Computed values

Compound; Space group; Functional; Result
MnZr6S2; P-62m; r²SCAN; density of electronic states at εF 0.70 per eV per atom
Al3Rh4Cr; Pmmm; r²SCAN; "shear modulus μ 102 GPa; modulus of elasticity in tension 263 GPa; Poisson coefficient 0.29; density 8.44 g/cm3; incompressibility K 208 GPa; universal elastic anisotropy (AU) 0.32"